Cs4I12PbSn3 [I4/m] / DFT (PBE) / formation enthalpy: -1.1 eV atom⁻¹
ε-ZrH2 [I4/mmm], neutral H interstitial, 24-atom cell, H-rich / PET-OMAD-S (machine-learned potential) / ΔE_f: 0.2 eV
Bi2MgS6Ti [R3], Cd on the Bi site (CdBi) (site 2 of 2), substituted fraction x = 1/6 / DFT (LDA) (remark: doubtful) / M_tot per cell: 0.000 μB / maximum local spin moment: 0.000 μB
CaCdF4 (11-20) surface [R-3m], d_slab = 5.7 Å / DFT (PBEsol) / avg. NN distance r_NN: 2.271 Å / film thickness measured between the outermost atomic centers: 3.862 Å / minimum interatomic distance: 2.248 Å
Ni3Pd2 (100) surface [C2/m], d_slab = 11.2 Å / DFT (LDA) / specific surface energy: 2.7 J/m^2
Ni3S2Sn2 [R-3m] / DFT (PBE) / formation enthalpy: -0.4 eV atom⁻¹
AsNbSi [P4/nmm], Al on the As site (AlAs), substituted fraction x = 1/8 / DFT (PBEsol) / substitution energy E_sub: 0.9 eV
SbAs [R3m], (11-20) surface, 14.2 Å film / r²SCAN+D4 / ionization potential (IP): 4.8 eV
BaTlSiH [P3m1] / HSE06@PBE (remark: doubtful: the step to a band edge, which was taken from another method's bands, may not hold here) / theoretical energy gap: 0.5 eV
yttrium hafnate (Y2Hf2O7) [C2/m], neutral vacancy on the Hf sublattice (VHf), pure-element reservoirs, 33-atom supercell / DFT (PBEsol) / ΔE_f: 17.2 eV
body-centered tetragonal indium (001) surface, d_slab = 6.5 Å / MACE-MPA-0 (machine-learned potential) (remark: doubtful) / specific surface energy: 0.4 J/m^2 [measured: In (I4/mmm): mean surface energy 0.674 J/m² (high temperature, near melting point)]
antifluorite magnesium stannide (111) surface, d_slab = 15.7 Å / DFT (r2SCAN) / ionization potential (IP): 3.4 eV